Task: estimate the GGA-PBEsol result for a substitutional selenium impurity at the oxygen site (Se_O) in bixbyite In₂O₃ (neutral charge state).
Answer: d(Se–In) to the closest In atom 2.42 Å, k_stretch(Se–In) for the nearest In 11.5 eV/Å², 2nd to 3rd shortest Se–In interatomic distance 2.50 Å, k_stretch(Se–In) for the 2nd–3rd closest In atoms to Se 8.5 eV/Å², Se–In distance (4th nearest In atom) 2.57 Å and Se–In stretching force constant for the 4th nearest In atom 6.2 eV/Å²